At the r2SCAN+rVV10 level, NaSn6Ge24MoTe32 in R3m shows an E_f of -0.1 eV/atom.

At the r2SCAN+U level, Ba₄Mn₃Cr(SO₄)₈ in C2 shows a bulk modulus B_0 of 32 GPa.

According to r²SCAN, Lu7MgAl7SiO24 in P1 has an average volume per atom of 10 Å^3/atom.

According to r2SCAN+rVV10, U₂V₂O₉(SeO₄)₂ in P-1 has a bulk modulus B_0 of 24 GPa.

According to HSE, LiMg₁₄InSeS₁₅ in P4mm has an E_f of -1.5 eV/atom.

According to r²SCAN, Sr₂YNbO₆ in P2₁/c has a bulk modulus B_0 of 148 GPa.

According to r2SCAN+U+rVV10, CaMo3F20 in P-1 has a net spin moment of 0.0 μB per atom.

At the r2SCAN+rVV10 level, the Na₂ZrSnS₄ (010) surface in P2/c shows an ionization potential (IP) of 4.7 eV.

At the HSE level, K₂SrCu₂Ge₂Se₆ in C2 shows a theoretical band-gap energy of 2.4 eV.

At the r2SCAN+rVV10 level, In₃GaS₆ in I4₁/amd shows an average volume per atom of 22 Å^3/atom.

At the r2SCAN+U+rVV10 level, the CaCu₄O₅ (201) surface in Pmmn shows an ionization potential (IP) of 4.7 eV.

According to r²SCAN, InTa₆C₃Se₆ in P31m has a theoretical band-gap energy of 0.0 eV.

At the r²SCAN level, Li₂BaMgTe₃ in C2/m shows a modulus of rigidity (G) of 15 GPa and a Young's modulus of elasticity of 38 GPa.

At the r2SCAN+rVV10 level, Ga₃AlSb₄ in P-43m shows an E_f of -0.2 eV/atom.

At the HSE level, SiC in Ima2 shows a theoretical smallest valence-to-conduction band separation at the same k-point of 2.65 eV, a mass per unit volume of 3.21 g/cm^3 and a formation energy ΔE_cp relative to the most competing phases of 75 meV atom⁻¹. Experiment gives SiC (3C, F-43m) a smallest direct gap of 5.8 eV (X5v-X1c critical point transition, assigned with band calculation, reflectivity). Experiment gives SiC (moissanite (hexagonal), P63mc) a density of 3.2 g/cm³.

According to RPBE, the Cu₃TiTe₄ (100) surface in P-43m (remark: on (100), next to Te) has a dissociative chemisorption energy of H₂ with fragments on neighbouring sites at the RPBE level of 0.65 eV.

According to r2SCAN+rVV10, Ti₃Pt₄Sb₄ in I-42m has a mass per unit volume of 10.09 g/cm^3, a formation energy ΔE_cp relative to the most competing phases of -113 meV atom⁻¹ and a cohesive energy of 5.43 eV/atom.

At the r²SCAN level, AgTa3O8 in Ibam shows a net spin moment of 0.0 μB per atom.

At the HSE level, C₄H in P-3m1 shows a theoretical band-gap energy of 4.9 eV.

At the r²SCAN level, the HfZr₂C₂ (131) surface in C2/c shows a surface energy γ of 1.9 J/m².

According to the study of a defect (r2SCAN, along one configuration coordinate), P on S's site in MgBe2S3 in Cc has a Huang-Rhys factor of the defect of 9.5 and a room-temperature linewidth of the acceptor emission band of 0.45 eV.

At the HSE level, Al2Te3 in Cc shows an average volume per atom of 33 Å^3/atom.

According to r2SCANh, GeAs in C2/m has an E_f of 0.0 eV/atom.

At the r2SCAN+rVV10 level, chalcopyrite Ga₂SbAs shows an E_f of -0.3 eV/atom.

At the r²SCAN level, ZrSnTe in P4/nmm shows an average volume per atom of 25 Å^3/atom.

At the r²SCAN level, Li2WO4 in I41/amd shows an energy gain on self-trapping of an excess electron of 0.87 eV, an energy of the self-trapped electron level below the conduction band edge of 2.05 eV and an energy level below the CBM of an electron self-trapped on W of 2.05 eV.

At the HSE06, as a correction to r2SCAN+rVV10 level, the (100) surface of InO(NO₃) in Aem2 shows an IP (HSE06) of 9.79 eV and an EA (HSE06) of 6.41 eV.

At the derived from r2SCAN, and from the RPA on the lowest face (on RPBE's orbitals, with r2SCAN's relaxation) level, TiNbMo in P3m1 shows a shear modulus times atomic spacing, normalized by the random-phase approximation (RPA) surface energy of 4.7.

At the r2SCAN+rVV10 level, Pd₈Au₇In₃ in Amm2 shows an average volume per atom of 16 Å^3/atom.

At the r2SCAN+rVV10 level, BaAl₂Se₄ in I-4 shows a bulk modulus B_0 of 31 GPa.

According to r²SCAN, a neutral missing oxygen atom in Y₄GaO₆(AsO₄) in Cc (oxygen chemical potential at its upper limit) has a defect formation energy of 2.6 eV.

According to r²SCAN, the AcSnGe (101) surface in Cmmm has a surface energy γ of 0.7 J/m².